{"compound": "RaCd2As2", "space_group": "Pnma, orthorhombic", "method": "DFT-HSE06", "calculated minimum vertical gap between the valence and conduction bands [eV]": 0.51}
{"compound": "Li18(AsO5)(AsO4)5", "space_group": "P1, triclinic", "method": "DFT-HSE06", "calculated minimum vertical gap between the valence and conduction bands [eV]": 5.36, "bandgap calculated with spin–orbit coupling (SOC) [eV]": 5.31}